At the r²SCAN level, PdMgSi [P2$_1$/c] shows a C$_{46}$ of 9.3 GPa. At the r²SCAN level, β-aluminum titanate [Cmcm] shows a C$_{11}$ of 373 GPa, a C$_{12}$ of 148 GPa, a C$_{13}$ of 167 GPa, a C$_{22}$ of 353 GPa, a C$_{23}$ of 89.4 GPa and a C$_{33}$ of 313 GPa. According to r2SCAN+rVV10, AgLaSrTeS$_2$ [Cmcm] (remark: elastically unstable) has a C$_{44}$ of -9.1 GPa, a C$_{55}$ of 22.6 GPa and a C$_{66}$ of 27.7 GPa. At the r²SCAN level, GaLa$_2$Si$_2$ [Immm] shows a C$_{44}$ of 45.1 GPa, a C$_{55}$ of 64.7 GPa and a C$_{66}$ of 29.3 GPa. According to r2SCAN+rVV10, ordered MnSe$_{1.5}$S$_{0.5}$ [Pm] has a C$_{11}$ of 117 GPa, a C$_{12}$ of 26.6 GPa, a C$_{13}$ of 22.4 GPa, a C$_{22}$ of 114 GPa, a C$_{23}$ of 23.6 GPa and a C$_{33}$ of 28.2 GPa. At the r²SCAN level, Zr$_3$Sc$_2$YN$_6$ [C2/m] shows a C$_{44}$ of 170 GPa, a C$_{55}$ of 169 GPa, a C$_{66}$ of 166 GPa, a C$_{15}$ of -12.4 GPa, a C$_{25}$ of 11.5 GPa and a C$_{35}$ of 0.9 GPa. According to r2SCAN+U+rVV10, C$_4$H$_4$Mn$_3$O$_{10}$P$_2$ [P$\bar{1}$] has a C$_{44}$ of 17.6 GPa, a C$_{55}$ of 43.8 GPa, a C$_{66}$ of 18.6 GPa, a C$_{14}$ of -4.4 GPa, a C$_{15}$ of -0.8 GPa and a C$_{16}$ of -7.7 GPa. According to r²SCAN, Pt$_2$MoGe$_2$Si [Pmc2$_1$] has a C$_{11}$ of 292 GPa, a C$_{12}$ of 138 GPa, a C$_{13}$ of 139 GPa, a C$_{22}$ of 298 GPa, a C$_{23}$ of 110 GPa and a C$_{33}$ of 323 GPa. At the r²SCAN level, PdAu6Zn2 [C2/m] shows a C$_{11}$ of 176 GPa, a C$_{12}$ of 139 GPa, a C$_{13}$ of 121 GPa, a C$_{22}$ of 152 GPa, a C$_{23}$ of 129 GPa and a C$_{33}$ of 181 GPa. According to r²SCAN, MgIrP [P21/c] has a C$_{44}$ of 92.4 GPa, a C$_{55}$ of 73.0 GPa, a C$_{66}$ of 54.2 GPa, a C$_{15}$ of 13.8 GPa, a C$_{25}$ of 12.6 GPa and a C$_{35}$ of 18.5 GPa. At the r²SCAN level, YPdPb [P-62m] shows a C$_{11}$ of 148 GPa, a C$_{12}$ of 61.0 GPa, a C$_{13}$ of 74.8 GPa, a C$_{33}$ of 111 GPa and a C$_{44}$ of 51.0 GPa. According to r2SCAN+rVV10, Mn$_3$Sb$_4$N$_4$H$_{10}$O$_2$S$_8$ [P$\bar{1}$] has a C$_{44}$ of 25.9 GPa, a C$_{55}$ of 11.6 GPa, a C$_{66}$ of 9.0 GPa, a C$_{14}$ of -0.1 GPa, a C$_{15}$ of -4.7 GPa and a C$_{16}$ of -0.3 GPa.